Computed values

* TcCr2ZnO6 (R3): r2SCAN+U heat of formation -2.0 eV per atom
* AlEu2LiO4 (P21/m): PBE heat of formation -2.7 eV per atom
* Hf4Sn3Te3S8 (P3): r2SCAN+rVV10 heat of formation -1.2 eV per atom
* HfLuHO3 (P21): PBE heat of formation -2.8 eV per atom